First-principles data

[a mean-field microkinetic model on RPBE//rev-vdW-DF2 (worse than guessing on published processes)] thermal ALD of Ru on Ru(10-15) from Ru(tmm)(CO)3, then CH3OH, doses: 10 Pa for 2 s then 100 Pa for 10 s, with 5 s purges, tmm: trimethylenemethane (remark: this model missed its lab check; every site acts as a step edge in the model; the precursor already loosens a ligand as it lands; the model has no sink for the precursor's carbon, so any that stays limits growth; no growth of Ru, with solid C favoured; that may be false, as this functional puts deposition too far uphill): net Ru gain per ALD cycle at a substrate temperature of 100 °C = 0.00 atoms/nm², net Ru gain per ALD cycle at a substrate temperature of 200 °C = 0.00 atoms/nm², net Ru gain per ALD cycle at a substrate temperature of 300 °C = 0.00 atoms/nm², net Ru gain per ALD cycle at a substrate temperature of 400 °C = 0.00 atoms/nm²